Computed values

Formula  Space group  Method  Powder d [pm/V]  Largest d with pump and harmonic polarised alike [pm/V]  Miller ratio [pm/V]
BiCd₄O(BO₃)₃  Cm, monoclinic  r2SCAN meta-GGA  2.69  4.58  0.100